First-principles data

With r2SCAN, we obtain for Ti3AsN [Cmcm, No. 63] an intraband plasma energy at the r2SCAN level of 2.81 eV, a ρ(300 K) for 8 nm × 8 nm wire from r2SCAN of 51.1 micro-ohm cm, a Ziman resistivity ρe-ph at T = 77 K (r²SCAN) of 3.85 micro-ohm cm, a r2SCAN Drude scattering time τ at 300 K of 13.7 fs, a phonon-limited (1/ρ)(dρ/dT) at T = 300 K from r2SCAN of 0.418 % per K and a ρ_max/ρ_min over crystal directions in r2SCAN of 2.13.